DFT-LDA run on LiFeP (P4/nmm) finished: mean density of states in a window of roughly ±0.4 eV centred on E_F = 0.540 states/eV per atom
DFT (PBE) run on (010)-oriented ordered WSi1.5Ge0.5 surface (Amm2, No. 38), slab thickness = 6.9 Å finished: ⟨d_NN⟩ = 2.544 Å, film thickness (nucleus to nucleus) = 5.200 Å, shortest nearest-neighbor distance = 2.478 Å
r2SCAN meta-GGA run on ordered Sn0.5Si0.5O2 (Cmmm, No. 65), neutral native O interstitial (O_i), 24-atom simulation cell finished: computed largest eigenvalue gap in the neighborhood of the Fermi level = 3.150 eV, computed HOMO-LUMO gap = 3.150 eV
DFT (PBEsol) run on As3GaIn3P (Pmm2, No. 25), neutral P antisite on the In site (P_In) (next to 4 As), 32-atom simulation cell finished: mean outward NN displacement Δr around the defect = -0.117 Å, maximum change in position of a host atom = 0.191 Å
DFT-LDA run on (110)-oriented NiW surface (P4/mmm, No. 123), slab thickness = 7.5 Å (remark: doubtful: it includes the strain energy of another functional's geometry) finished: surface energy per unit area = 3.15 J m-2
PET-MAD-S 1.6 (machine-learned potential) run on CSi9 (I-4m2, No. 119), neutral C vacancy defect (Vac_C), 50-atom cell, C-rich growth conditions finished: energy of formation = 0.38 eV
DFT (PBE) run on C2TaV (R-3m, No. 166), substitutional Zr impurity at the Ta site (Zr_Ta), 1 out of 7 (remark: doubtful: it includes the strain energy of another functional's geometry) finished: substitutional energy = -0.31 eV
DFT (PBEsol) run on MgInPt2Zn2 (Imm2) finished: mean density of states in a window of roughly ±0.4 eV centred on E_F = 0.289 states/eV per atom, mixing energy relative to MgPtZn and InPtZn in the Imma structure = -37.38 meV atom⁻¹
LDA (VWN) run on (110)-oriented Al2NiRu surface (P4/mmm, No. 123), slab thickness = 12.6 Å finished: mean density of states in a window of roughly ±0.2 eV centred on E_F = 0.474 states/eV per atom
r²SCAN+rVV10 run on (100)-oriented ordered Ga0.4Al0.6Sb surface (C2, No. 5), slab thickness = 4.9 Å (remark: doubtful: it includes the strain energy of another functional's geometry) finished: surface energy per unit area = 1.04 J m-2
DFT-LDA run on (11-20)-oriented ordered AlP0.5Sb0.5 surface (P3m1, No. 156), slab thickness = 14.3 Å finished: electron affinity χ = 4.26 eV
PBE+D2 run on In4AsPSb2 (Pm) (remark: doubtful: it includes the strain energy of another functional's geometry) finished: mixing energy relative to In2AsSb and In2PSb in the Pmn21 structure = 1.321 meV atom⁻¹
DFT (PBE) run on (111)-oriented L12 AlCu3 surface, slab thickness = 8.5 Å finished: electron work function = 4.65 eV
DFT (PBEsol) run on (101)-oriented Li4O4W surface (I4/m, No. 87), slab thickness = 11.6 Å finished: electron work function = 2.88 eV
PET-OMAD-S (machine-learned potential) run on NbReS8W2 (Pmm2, No. 25), substitutional Ta impurity at the W site (Ta_W) (site 2 of 2), 1 out of 4 (remark: doubtful: it includes the strain energy of another functional's geometry) finished: substitutional energy = -0.36 eV
HSE06@PBE run on SSeSn (C2/m, No. 12), freestanding sheet, 3-layer stack finished: valence band maximum below the vacuum level = 6.63 eV
r2SCAN meta-GGA run on (010)-oriented tantalum pentoxide surface (Cmmm, No. 65), slab thickness = 19.5 Å finished: electron affinity χ = 4.49 eV [lab value: Ta2O5 (phase not stated): electron affinity = 3.3 eV]
DFT (PBEsol) run on (110)-oriented MnZn surface (Pm-3m, No. 221), slab thickness = 6.2 Å finished: ⟨d_NN⟩ = 2.544 Å, film thickness (nucleus to nucleus) = 4.341 Å, shortest nearest-neighbor distance = 2.543 Å
revPBE+D3 run on ordered Sb2Se2.5S0.5 (Pmn2_1, No. 31), freestanding sheet, 2-layer stack finished: valence band maximum below the vacuum level = 5.17 eV
DFT (PBEsol) run on Ga2Al2BiAs3 (Fmm2) finished: reciprocal of the direction-averaged inverse hole effective mass = 0.069 m₀, mixing energy relative to GaAlBi2 and GaAlAs2 in the P-4m2 structure = 31.19 meV atom⁻¹
MACE-MPA-0 (machine-learned potential) run on Ag2Ni3Sn2 (C2/m, No. 12) finished: G_H = 21.72 GPa, Young's modulus (Voigt–Reuss–Hill average) = 59.31 GPa
DFT (PBE) run on CoNiSi2 (P2_1, No. 4) finished: mean density of states in a window of roughly ±0.2 eV centred on E_F = 0.406 states/eV per atom
DFT (PBE) run on (010)-oriented AuCoSi2 surface (Pmc2_1, No. 26), slab thickness = 12.0 Å finished: ⟨d_NN⟩ = 2.342 Å, film thickness (nucleus to nucleus) = 10.77 Å, shortest nearest-neighbor distance = 2.249 Å
PBE+D3(BJ) run on In2Ga2S3Se (P3m1), neutral Ga vacancy (site 1 of 2), under +1.5% of biaxial strain in the (0001) plane, 32-atom cell finished: mean outward NN displacement Δr around the defect = 0.147 Å, maximum change in position of a host atom = 1.047 Å
PBEsol+D3(BJ) run on AuO2Rb3 (R-3c, No. 167), neutral Rb antisite on the Au site (Rb_Au), supercell size: 24 atoms, reference: pure elements (remark: doubtful: it includes the strain energy of another functional's geometry) finished: energy of formation = 0.29 eV
DFT (PBEsol) run on CsRbSe3 (Cmc2_1, No. 36) finished: reciprocal of the direction-averaged inverse hole effective mass = 1.376 m₀, mixing energy relative to Rb2Se3 and Cs2Se3 in the Cmc21 structure = 9.970 meV atom⁻¹
DFT (PBEsol) run on PdCoNi (P3m1) finished: atomic volume = 12.0 Å^3/atom
DFT (PBE) run on InGa4Sb5 (R3m) finished: atomic volume = 31.3 Å^3/atom
HSE06@PBE run on (010)-oriented AsCa4I2P surface (C2/m, No. 12), slab thickness = 4.4 Å finished: computed minimum direct band gap = 2.233 eV
DFT (PBEsol) run on (100)-oriented epsilon-hafnium dihydride surface (I4/mmm, No. 139), slab thickness = 3.5 Å finished: computed band gap = 0.00 eV
HSE06 hybrid DFT run on AsGa2In2P3 (R3m, No. 160) finished: computed band gap = 0.72 eV
PET-OMat-S (machine-learned potential) run on TaW2 (Fmmm, No. 69) finished: E_form = -0.07 eV/atom